Computed values

- Ca2ScPt7Ge3 [I-4m2]: DFT (r2SCAN) (ρλ)_max (worst transport axis) 124 ×10⁻¹⁶ Ω m²
- OsGdEu2O6 [R-3]: DFT (r2SCAN) formation enthalpy -2.72 eV/atom
- cubic Laves phase Rh2Eu: r2SCAN+U ⟨μ_spin(Eu)⟩ including induced moments 6.4 Bohr magnetons
- Ga4Cu5Ba2 [Fmmm]: DFT (r2SCAN) unscreened Drude plasma energy 4.16 eV, lowest unscreened intraband plasma energy over electric-field directions 3.17 eV, lowest volume plasmon energy E_p 11.13 eV, quasi-static Q_LSPR (−ε_1/ε_2) at 633 nm 0.25, solar absorptivity of the opaque material 40 %, visible light transmission (VLT) through a 10 nm film 28 %
- PbAgF6 [P-1]: r2SCAN shifted to the HSE06 gap energy at which direct absorption first reaches 1 per micrometre 2.82 eV, computed blueshift of the absorption onset from the bandgap 0.04 eV, energy at which direct absorption first reaches 10 per micrometre 2.95 eV, direct contribution to the absorption coefficient at 589 nm 0.00 per μm, ideal solar conversion efficiency of a 0.5 micron thick PV cell without phonon-assisted absorption 5.6 %
- In4Ba [I4/mmm]: DFT (r2SCAN) unscreened Drude plasma energy 4.02 eV, lowest unscreened intraband plasma energy over electric-field directions 2.54 eV, lowest volume plasmon energy E_p 10.57 eV, quasi-static Q_LSPR (−ε_1/ε_2) at 633 nm 0.03, solar absorptivity of the opaque material 37 %, visible light transmission (VLT) through a 10 nm film 16 %
- YPbKBr6 [P-31c]: r2SCAN+rVV10 shifted to the HSE06 gap energy at which direct absorption first reaches 1 per micrometre 5.13 eV, computed blueshift of the absorption onset from the bandgap 0.14 eV, energy at which direct absorption first reaches 10 per micrometre 5.13 eV, direct contribution to the absorption coefficient at 589 nm 0.00 per μm, ideal solar conversion efficiency of a 0.5 micron thick PV cell without phonon-assisted absorption 0.0 %
- Sn4AuRb3 [Pmmn]: DFT (r2SCAN) C44 6.0 GPa, C55 6.0 GPa, C66 6.7 GPa
- MnCuCaTe3 [P2_1/m]: r2SCAN+rVV10 C44 24.4 GPa, C55 16.5 GPa, C66 27.2 GPa, C15 -1.5 GPa, C25 -4.1 GPa, C35 0.4 GPa
- TiVRuAl [F-43m]: DFT (r2SCAN) partial DOS of Ti 3d states at E_F per eV and Ti atom 0.68, partial DOS of V 3d states at E_F per eV and V atom 1.08, partial DOS of Ru 4d states at E_F per eV and Ru atom 0.67, partial DOS of Al 3p states at E_F per eV and Al atom 0.40
- MoGe2 [Pnma]: DFT (r2SCAN) imaginary part of the interband dielectric function at 3 eV 22, imaginary part of the interband dielectric function at 5 eV 23
- GaAsO4 [C222_1]: DFT (r2SCAN) B_0 19 GPa
- InGeS3 [P-31m]: r2SCAN+rVV10 modulus of elasticity in shear 19.1 GPa, tensile modulus 48.5 GPa, Poisson's ratio σ 0.27, crystal density 4.19 g/cm3, bulk modulus 26.7 GPa, A^U 6.2
- In2CaSe4 [I422]: r2SCAN+rVV10 C11 43.9 GPa, C12 34.3 GPa, C13 17.8 GPa, C33 108 GPa, C44 16.7 GPa, C66 18.8 GPa
- NaBiSe2O8 [C2/m]: DFT (r2SCAN) hole mass along the b-axis 1.3 m_e, effective hole mass parallel to a 5.3 m_e
- AlCuTi [Cmcm]: DFT (r2SCAN) Ti atomic magnetic moment μ(Ti) 0.23 Bohr magnetons
- Sc4AsSe4 [I4/m]: DFT (r2SCAN) C16 -12.2 GPa
- Zn11Pr3 [Immm]: DFT (r2SCAN) (ρλ)_max (worst transport axis) 33.9 ×10⁻¹⁶ Ω m²
- HgPbK2I4 [C2/m]: r2SCAN+rVV10 energy separation between the two highest valence bands 0.00 eV
- Hf2Se3 [R-3]: hybrid DFT (HSE06) computed band-gap energy 0.00 eV
- Fe6Co [R-3]: DFT (r2SCAN) imaginary part of the interband dielectric function at 0.5 eV 27, imaginary part of the interband dielectric function at 0.75 eV 20, imaginary part of the interband dielectric function at 1 eV 20, imaginary part of the interband dielectric function at 1.25 eV 21, imaginary part of the interband dielectric function at 1.5 eV 21, imaginary part of the interband dielectric function at 2 eV 18
- TiNaCs2F6 [C2/m]: r2SCAN+U valence-band separation E_v1 − E_v2 within the VBM spin channel 0.00 eV
- LaSe2 [Pma2]: r2SCAN+rVV10 shifted to the HSE06 gap computed blueshift of the absorption onset from the bandgap 1.02 eV, energy at which direct absorption first reaches 10 per micrometre 1.59 eV, direct contribution to the absorption coefficient at 589 nm 36 per μm, ideal solar conversion efficiency of a 0.5 micron thick PV cell without phonon-assisted absorption 6.3 %
- NpDy2Cs2S6 [C2/m]: r2SCAN+rVV10 mean net atomic charge of Cs from Bader analysis 0.82 e, mean net atomic charge of Dy from Bader analysis 1.96 e, mean net atomic charge of Np from Bader analysis 2.05 e, mean net atomic charge of S from Bader analysis -1.27 e